Calculated properties

At the DFT (r2SCAN) level, As replacing N (site 1 of 2) in arsenopyrite-type IrN2 (1 of 32 replaced) shows a substitution energy E_sub of 2.1 eV.